* Bi2 Ni1 O6 Si1 (No. 146): MACE-MPA-0 (machine-learned potential) lowest optical phonon frequency at Γ (imaginary shown as negative) 88.00 1/cm
* Ca1 La2 S4 (No. 122), biaxially strained by +2% in the (001) plane: DFT (PBEsol) lowest optical phonon frequency at Γ (imaginary shown as negative) 80.03 1/cm, ε∞ (isotropic average) 7.721, polarization-averaged long-wavelength refractive index 2.779, signed birefringence (nε − nω) 0.045; vs experiment: unstrained Ca1 La2 S4 (I-43d): refractive index = 2.6 (single crystal, long-wavelength electronic limit n_inf, extrapolated)
* SnPtSe4, sheet, +2.4% uniaxial strain in its plane, at right angles to a shortest lattice vector, other dimensions held: DFT (PBE) lowest optical phonon frequency at Γ (imaginary shown as negative) 78.02 1/cm
* S2 Zr1, isolated sheet, +1.2% in-plane uniaxial strain perpendicular to the shortest lattice vector: DFT (PBEsol) lowest optical phonon frequency at Γ (imaginary shown as negative) 154.4 1/cm
* Se4 Ti1 Zr1, isolated sheet, under an in-plane biaxial strain of -0.8%: GFN1-xTB (tight binding) lowest optical phonon frequency at Γ (imaginary shown as negative) 45.16 1/cm
* C1 In1 (No. 194): DFT (r2SCAN) lowest optical phonon frequency at Γ (imaginary shown as negative) 70.72 1/cm
* Ag9 Au1 In1 Sn1 (No. 6): MACE-MPA-0 (machine-learned potential) lowest optical phonon frequency at Γ (imaginary shown as negative) 38.05 1/cm
* Ge1 Te1 Zr1 (No. 129), -1.2% strain applied along the [001] axis: DFT-LDA lowest optical phonon frequency at Γ (imaginary shown as negative) 93.63 1/cm
* Ge2 Si1 Sn1 (No. 25): DFT (PBE) lowest optical phonon frequency at Γ (imaginary shown as negative) 71.00 1/cm
* O4 Si1 Sn1 (No. 20), +2.4% strain applied along the [100] axis: DFT (PBE) lowest optical phonon frequency at Γ (imaginary shown as negative) 46.11 1/cm, ε∞ (isotropic average) 2.693, polarization-averaged long-wavelength refractive index 1.641
* Ge3 Si2 Sn1 (No. 44), biaxially strained by +2.4% in the (001) plane: DFT (PBE) lowest optical phonon frequency at Γ (imaginary shown as negative) 67.70 1/cm
* Cd4 Se1 Te3 (No. 156): Stillinger-Weber (force field) lowest optical phonon frequency at Γ (imaginary shown as negative) 37.76 1/cm
* Na2 O1 (No. 224), fixed Ag2O cell: DFT (r2SCAN) lowest optical phonon frequency at Γ (imaginary shown as negative) -132.3 1/cm
* Ge3 Si5 (No. 38), biaxially strained by -1% in the (100) plane: GFN1-xTB (tight binding) lowest optical phonon frequency at Γ (imaginary shown as negative) 62.98 1/cm
* zinc-blende GaAs (No. 216), biaxially strained by -0.75% in the (110) plane: DFT (PBE) lowest optical phonon frequency at Γ (imaginary shown as negative) 254.0 1/cm
* WMoS4, sheet, +3% uniaxial strain in its plane, at right angles to a shortest lattice vector: DFT (PBEsol) lowest optical phonon frequency at Γ (imaginary shown as negative) 137.5 1/cm